DFT results

CrCo5Al4 (P4/mmm)
functional: r²SCAN
site moments (Cr): 1.60 μB

Li2ThCl8 (C2/m)
functional: r2SCAN+rVV10
hole density of states mass: 4.4 m_e
effective density of valence states at 300 K: 2.3e+20 per cm³
distance to the next valence band: 0.03 eV

LiTlCrO4 (P6_3)
functional: r²SCAN
electron mass (in the ab plane): 4.2 m_e
electron mass (along c): 3.4 m_e

K3YV2O8 (P-3m1)
functional: HSE
calculated band gap: 4.98 eV